{"compound": "Zr6PtSn", "space_group": "Pm-3", "method": "HSE06", "calculated band gap [eV]": 0.00}
{"compound": "MoAl₈", "space_group": "I4/mmm", "method": "SevenNet-0 (machine-learned potential)", "remark": "doubtful: it relaxed to a cell whose proportions differ from the given one's by over 8%", "elastic constant C11 [GPa]": 91.59, "elastic constant C12 [GPa]": 93.96, "elastic constant C13 [GPa]": 76.33, "elastic constant C33 [GPa]": 99.04, "elastic constant C44 [GPa]": 3.91}